Calculated properties

At the r2SCAN level, Sr3Mo2Al3 (Pm) shows a volume per atom of 30.2 Å3/atom.
According to r2SCAN+U, LaMnAlO4 (P1, no. 1) has a volume per atom of 11.1 Å3/atom.
At the r2SCAN level, half-Heusler LiMgP (F-43m, no. 216) shows a volume per atom of 17.9 Å3/atom.
According to r2SCAN+rVV10, Rh2Si2Se (P21/c, no. 14) has a volume per atom of 17.0 Å3/atom.